Compound	Space group	Theory	Result	experiment
Y2AuGa3	Fmmm, no. 69	r2SCAN	per-atom electron population of the occupied Ga(4p) states 2.4; occupied Ga 4p band centre relative to EF -2.86 eV	-
Tl5SbSe4	C2/m, no. 12	r2SCAN+rVV10	effective mass of electrons 0.25 mₑ	-
FrSnBr3	Pm-3m, no. 221	r2SCAN+rVV10	average net Bader charge per Fr atom 0.88 e; average net Bader charge per Sn atom 1.18 e; average net Bader charge per Br atom -0.69 e	-
Cs2ReIBr5	I4mm, no. 107	r2SCAN+rVV10	per-atom electron population of the occupied Br(4p) states 5.4; occupied Br 4p band center relative to the valence band maximum -2.10 eV	-
Ir2AuZn4	Cmmm	r2SCAN	maximum ρλ over the transport axes 33.0 ×10⁻¹⁶ Ω m²	-
PdCu3Al2	C2/m, no. 12	r2SCAN	hyperbolic bandwidth 0.00 eV; mean imaginary part of the interband dielectric function from 800 to 2500 nm 32	-
ZnTiF6 (zinc hexafluorotitanate)	R-3, no. 148	r2SCAN+SOC	valence-band spin splitting 0.00 meV; valence-band spin-splitting coefficient α 0.00 eV Å; spin splitting of the conduction band 0.00 meV; coefficient α of the linear-in-k spin splitting in the conduction band 0.00 eV Å	-
C22H10Cl4N2	P-1	r2SCAN+rVV10	effective mass of electrons 3.10 mₑ	-
CaInF5	Immm, no. 71	r2SCAN shifted to the HSE06 gap	zero-frequency electronic refractive index 1.40; high-frequency dielectric constant ε∞ 1.97; refractive index n (λ = 589 nm) 1.41; birefringence Δn at long wavelengths 0.017; Δn at 589 nm 0.017; reciprocal dispersive power 86	-
AlSb2O6	P321	r2SCAN	reflectivity for light of wavelength 450 nm 11 %; reflectivity for light of wavelength 550 nm 12 %; reflectivity for light of wavelength 633 nm 7 %; reflectivity for light of wavelength 650 nm 7 %	-
NbTcP	Pnma, no. 62	r2SCAN	volume per atom 14 Å³ per atom	-
YRh3H6	R32	r2SCAN	wavelength of the reflectance dip 450 nm; reflectance at the dip minimum 26 %	-
(C6H18N2)Cl2	P-1, no. 2	r2SCAN+rVV10 shifted to the HSE06 gap	refractive index (589 nm, 39° from c) 1.62; n (λ = 589 nm, E at 29° to a) 1.62; index of refraction at 589 nm along a principal axis tilted 48° from b 1.65	-
Hf3Al3C5	P6_3/mmc, no. 194	r2SCAN	CIELAB lightness L* 61; a* 16; CIELAB b* 4; chroma C* 16	-
Y5Ir3	P4/ncc, no. 130	r2SCAN	per-atom electron population of the occupied Y(4d) states 2.0; occupied Y 4d band centre relative to EF -2.44 eV; per-atom electron population of the occupied Ir(5d) states 8.2; occupied Ir 5d band centre relative to EF -2.66 eV	-
Bi2Se3 (bismuth selenide)	P2_1/m, no. 11	r2SCAN+rVV10	DOS effective mass md* of the conduction band 0.41 mₑ; effective density of states at the conduction band edge at room temperature 6.5e+18 cm⁻³; CB1–CB2 separation 0.36 eV; hole effective mass mh* 0.77 mₑ; valence band DOS mass 2.2 mₑ; effective density of states at the valence band edge at room temperature 8.1e+19 cm⁻³	Bi2Se3 (R-3m): hole mass 0.25 m_e (density-of-states, from transport)
VNi2Pd6	C2/m, no. 12	r2SCAN	volume per atom 14 Å³ per atom	-
LaGa2Al2	I4/mmm, no. 139	r2SCAN	average QTAIM atomic volume of La 23.3 Å³; average QTAIM atomic volume of Ga 26.3 Å³; average QTAIM atomic volume of Al 12.7 Å³	-
K2Pa2NpSe6	C2/m, no. 12	r2SCAN+rVV10	per-atom electron population of the occupied Np(5f) states 4.2; occupied Np 5f band center relative to the valence band maximum -1.50 eV; per-atom electron population of the occupied Se(4p) states 4.6; occupied Se 4p band center relative to the valence band maximum -3.66 eV	-
RaLaCl4	C2/c, no. 15	r2SCAN+rVV10	Ra-site Vzz 15.2 ×10²¹ V/m²; Ra-site field-gradient asymmetry parameter 0.32; La-site Vzz -7.87 ×10²¹ V/m²; La-site field-gradient asymmetry parameter 0.08; size of the La NMR quadrupolar coupling CQ 39.2 MHz; highest nuclear quadrupole resonance frequency of lanthanum 8.40 MHz	-
SmHoCl3	C2/m	r2SCAN+rVV10	Ho–Cl nearest-neighbor distance 2.72 Å; Sm–Cl nearest-neighbor distance 2.74 Å	-
Pd2PtAu9	P4/mmm, no. 123	r2SCAN	ε′(633 nm) -6.8; imaginary dielectric function ε2(633 nm) 14	-
fluorite-type LaH2	Fm-3m	r2SCAN	reflectivity for light of wavelength 450 nm 9 %; reflectivity for light of wavelength 550 nm 42 %; reflectivity for light of wavelength 633 nm 38 %; reflectivity for light of wavelength 650 nm 35 %	-
Be2(BO3)I	R-3c, no. 167	r2SCAN	elastic modulus c11 247 GPa; elastic modulus c12 64.2 GPa; elastic modulus c13 23.0 GPa; elastic modulus c33 117 GPa; elastic modulus c44 9.2 GPa; elastic modulus c14 2.3 GPa	-